| Compound | Space group | System | Functional | D(E) averaged from about 0.4 eV below to about 0.4 eV above EF [states/eV per atom] | Spin polarization P close to the Fermi level [%] | Total magnetic moment per cell [μB] | Maximum atom-resolved spin moment [μB] |
|---|---|---|---|---|---|---|---|
| Fe3Co2Pt3Ni4 | Pm | neutral Co vacancy defect (next to 4 Fe, 2 Ni and 6 Pt), 24-atom cell | DFT (r2SCAN) | 0.589 | -43.55 | 32.35 | 3.247 |